Calculated properties

At the level of a mean-field microkinetic model on r2SCAN+rVV10//rev-vdW-DF2 (worse than guessing on published processes), thermal ALD of HfN on Hf/N-terminated HfN(100) from Hf(N(CH3)2)4, then NH3, then H2 (doses: 10 Pa for 2 s then 100 Pa for 10 s then 100 Pa for 10 s, with 5 s purges) (remark: this model missed its lab check; the model lacks some of a nitride's states, so a lack of growth may be false; growth from the precursor alone may be false; the model has no sink for the precursor's carbon, so any that stays limits growth; unlimited, CVD-like growth from an endless supply of gas, off the film's composition, with solid C favoured) shows a net Hf growth per cycle (400 °C) of 1.5 atoms/nm² and a net N growth per cycle (400 °C) of 2.0 atoms/nm².